First-principles data

crystal, symmetry, functional, remark, E − E(P-4m2) [meV per atom]
AlTaO4, P2/c, r2SCAN, doubtful: it includes the strain energy of another functional's geometry, -227.8
M'-type yttrium tantalate, -, r2SCAN, doubtful: it includes the strain energy of another functional's geometry, -240.1
M'-LuTaO4, P2/c, SevenNet-0 (machine-learned potential), doubtful: it relaxed to a cell whose proportions differ from the given one's by over 8%, -193.5
Hg2SeTe, "R3m, no. 160", Stillinger-Weber (force field), -, 4.98
HfTiO4, P21/c, PBEsol, -, -69.95
MgZnO2, R-3m, PBE, -, 28.94
wolframite-type scandium tantalate, -, LAK, doubtful: it includes the strain energy of another functional's geometry, -180.6
HfZrS4, I41/a, LDA, doubtful: it includes the strain energy of another functional's geometry, -7.82
HfSnO4, "P21/c, no. 14", PBEsol, -, -39.28
HZO, "Cmmm, no. 65", SevenNet-0 (machine-learned potential), -, -17.86
bismuth niobate, "Pnna, no. 52", PBE, doubtful: it includes the strain energy of another functional's geometry, -266.6
CdZnO2, "P3m1, no. 156", PBEsol, doubtful: it includes the strain energy of another functional's geometry, 17.89
CdZnSe2, "P3m1, no. 156", PBE, doubtful: it includes the strain energy of another functional's geometry, 14.12
ZnCdTe2, "I-42d, no. 122", bond-order (force field), -, -3.27
Ga4Sb3Bi, "Amm2, no. 38", PBE, -, 0.02
Cd2SeTe, "R3m, no. 160", LDA, -, 4.24